{"compound": "Mo–Br bond cleavage in adsorbed MoBr on Mo(321), leaving Mo* and Br*", "method": "r2SCAN+rVV10//rev-vdW-DF2", "remark": "the same calculation in rev-vdW-DF2 missed its lab check; no saddle, as the path falls straight to the products", "barrier along the proposed path, relative to the adsorbed reactant [eV]": 0.10}